| Crystal | Theory | Remark | ρ [g/cm^3] | Young's modulus [GPa] | Mean number of nearest neighbours around a cation | Average bond distance [Å] | Formation energy per atom (E_form) [eV atom⁻¹] |
|---|---|---|---|---|---|---|---|
| a-Al-B-O-N (cation ratio Al:B = 52:48, N/(N+O) = 0.24) | r2SCAN+rVV10 | a learned potential made the glass | 2.661 | 122 | 3.79 | 1.669 | -2.42 |
| amorphous Ti50Y50 oxide | r2SCAN+rVV10 | a learned potential made the glass | 4.638 | 117 | 6.21 | 2.149 | -3.62 |
| a-Y0.5Hf0.3Al0.2Ox | r2SCAN+rVV10 | a learned potential made the glass | 6.347 | 129 | 6.09 | 2.176 | -3.71 |
| a-Ti0.43Zr0.36Nb0.21Ox | r2SCAN+rVV10 | a learned potential made the glass | 4.626 | 106 | 5.95 | 2.022 | -3.31 |